DFT results

VPt2S4Te2 (space group C2/m) | rev-vdW-DF2 | density of states within about 0.2 eV of the Fermi energy 0.443 states/eV per atom | largest atomic spin magnetic moment 1.289 μ_B
intermetallic V3Mo2Cr4 (space group P-3m1) | GGA-PBEsol | density of states within about 0.2 eV of the Fermi energy 0.559 states/eV per atom
Ni3Si (space group Pm-3m) | SG4 | density of states within about 0.2 eV of the Fermi energy 0.560 states/eV per atom | average Fermi velocity 1.491 10⁵ m/s | isotropic shear modulus μ (Hill approximation) 119.0 GPa | Young's modulus (Voigt–Reuss–Hill average) 306.2 GPa | single-crystal elastic constant C11 351.7 GPa | single-crystal elastic constant C12 182.8 GPa [expt.: Young's modulus 139.3 GPa]
In2Se3 (space group R-3m), at 2 GPa | SG4 (remark: doubtful) | density of states within about 0.2 eV of the Fermi energy 0.773 states/eV per atom
Hf2ZrS3Te3 (space group P3m1) | SCAN | density of states within about 0.2 eV of the Fermi energy 0.229 states/eV per atom
tantalum cobalt nickel silicide Ta2Co3NiSi4 (space group P-4m2), lattice fixed to that of Hf2Co3NiSi4 | LDA | density of states within about 0.2 eV of the Fermi energy 0.644 states/eV per atom | near-EF spin polarization -3.64 % | largest atomic spin magnetic moment 0.365 μ_B | MCA energy (positive for easy-axis anisotropy) 0.017 meV atom⁻¹ | magneto-crystalline anisotropy energy (MAE) per volume (positive values favour an easy axis) 0.212 MJ/m³ | orbital moment m_orb of the most strongly magnetic element 0.013 μ_B
A15 V3Au | optB88-vdW | density of states within about 0.2 eV of the Fermi energy 1.782 states/eV per atom
Ca2Ag3Ga (space group R-3m) | LDA | density of states within about 0.2 eV of the Fermi energy 0.539 states/eV per atom
intermetallic ScTiIr2 (space group P4/mmm) | HSE | density of states within about 0.2 eV of the Fermi energy 0.285 states/eV per atom | average Fermi velocity 7.351 10⁵ m/s
layered perovskite Sr2RuO4 | OFR2 | density of states within about 0.2 eV of the Fermi energy 0.490 states/eV per atom
TaW6Al (space group R-3m) | GGA-PBEsol | density of states within about 0.2 eV of the Fermi energy 0.610 states/eV per atom | isotropic shear modulus μ (Hill approximation) 108.7 GPa | Young's modulus (Voigt–Reuss–Hill average) 288.2 GPa | single-crystal elastic constant C11 442.4 GPa | single-crystal elastic constant C12 208.9 GPa | single-crystal elastic constant C13 179.2 GPa
SbOI3 (space group C2/m) | rev-vdW-DF2 | density of states within about 0.2 eV of the Fermi energy 0.525 states/eV per atom